DFT results

[r2SCAN] InNi12Zr3 [P-4m2]: formation energy = -0.4 eV/atom
[r2SCAN+D4] TiGe4Te5 [Cm]: crystal density = 5.91 g/cm3, decomposition energy ΔE_d (compound minus competing phases) = 157 meV/atom
[r2SCAN] Zr4Sc9KO2 [P-6m2] (remark: the magnetic order is undecided): maximum magnetic moment on an individual atom = 0.49 μB, μ_0M = 0.18 T, magnitude of the spin polarisation P at the Fermi energy = 0.00 %, min(E_non-FM) − E_FM = 0.0 meV per magnetic atom
[r2SCAN] VHgAgO4 [Fdd2], (113)-oriented surface: surface energy γ = 0.5 J/m2
[r2SCAN+rVV10] Sn3Te4 [R-3m]: shear modulus G = 9 GPa, Young's modulus (Y) = 24 GPa
[r2SCAN+rVV10] ScGe2 [Cmcm]: formation energy = -0.6 eV/atom
[r2SCAN] W2TaHf2C5 [P3m1]: average volume per atom = 11 Å3/atom
[r2SCAN] MnSrSiO5 [C2/c], neutral O monovacancy (V_O): vacancy-induced Δμ_tot = 2 μB
[r2SCAN] Pb2TiOF6 [P1], (11-1) surface: surface energy γ = 0.4 J/m2
[r2SCAN] Hf2CrN4 [Pnma]: average volume per atom = 10 Å3/atom
[r2SCAN+D4] TiNbTe4 [C2/m]: shear modulus G = 19 GPa, Young's modulus (Y) = 47 GPa
[r2SCAN] Mg3Ga10As12 [P3m1]: magnetic moment = 0.0 Bohr magnetons per atom
[r2SCAN] BaSrO4 [C2/m]: compression modulus = 80 GPa
[B3LYP] Al18Au18PtS35 [P3m1]: formation energy = -0.9 eV/atom
[r2SCAN] Ti2BiN [Pmmn]: average volume per atom = 17 Å3/atom
[r2SCAN] AuTi4B7 [P-3m1]: crystal density = 6.66 g/cm3, cohesive energy = 6.47 eV/atom, total DOS at the Fermi energy = 0.23 per eV per atom
[r2SCAN] In5Zr5Nb4N6 [P3m1]: crystal density = 7.79 g/cm3, decomposition energy ΔE_d (compound minus competing phases) = 199 meV/atom, cohesive energy = 5.73 eV/atom, total DOS at the Fermi energy = 0.26 per eV per atom
[r2SCAN] In3Y2LaO9 [P63cm]: crystal density = 6.13 g/cm3, decomposition energy ΔE_d (compound minus competing phases) = 14 meV/atom, cohesive energy = 5.82 eV/atom
[r2SCAN] LuB [Cmcm]: theoretical VBM–CBM gap = 0.0 eV
[r2SCAN] Ta3Au2C2 [R-3m]: crystal density = 16.12 g/cm3, decomposition energy ΔE_d (compound minus competing phases) = 4 meV/atom, cohesive energy = 7.07 eV/atom, total DOS at the Fermi energy = 0.37 per eV per atom
[r2SCAN+rVV10] Ga6ZnCu2Ti3 [Cmmm]: magnetic moment = 0.0 Bohr magnetons per atom
[r2SCAN] CoTc3Ti3 [Cmcm]: maximum magnetic moment on an individual atom = 1.21 μB, μ_0M = 0.00 T, magnitude of the spin polarisation P at the Fermi energy = 0.00 %, min(E_non-FM) − E_FM = -13 meV per magnetic atom
[HSE06] SnGe6Si [R3m]: average volume per atom = 24 Å3/atom
[HSE06] AlInS3 [Cc]: average volume per atom = 25 Å3/atom